Computed values

Calculations on a titanium dopant on a silicon site adjacent to a hydrogen interstitial (Ti$_\text{Si}$–H$_\text{i}$) in beta-Si$_{3}$N$_{4}$ [P6$_{3}$/m] (charge -2, spin 1/2, about Cs symmetry, nucleus: N with 2 Si at 1.69 Å and 1 Ti at 2.07 Å, 2.07 Å from the atom with the most spin) with HSE06 yield a principal component of A(¹⁴N) with the smallest absolute value of -4.88 MHz, a nitrogen-14 hyperfine interaction tensor eigenvalue with the middle absolute value of -5.55 MHz, an A(¹⁴N) principal value (largest in magnitude) of -6.81 MHz and a core-polarization correction to the ¹⁴N Fermi-contact hyperfine coupling of 0.28 MHz.
Calculations on an iron interstitial (Fe$_\text{i}$) in wurtzite GaN (charge +1, spin 3/2, about C3v symmetry, nucleus: N with 4 Ga at 1.94 to 2.09 Å and 1 Fe at 2.11 Å, 2.11 Å from the atom with the most spin, mean of 3 alike) with HSE06 yield a principal component of A(¹⁴N) with the smallest absolute value of 3.24 MHz, a nitrogen-14 hyperfine interaction tensor eigenvalue with the middle absolute value of 3.78 MHz, an A(¹⁴N) principal value (largest in magnitude) of 4.77 MHz and a core-polarization correction to the ¹⁴N Fermi-contact hyperfine coupling of -0.30 MHz.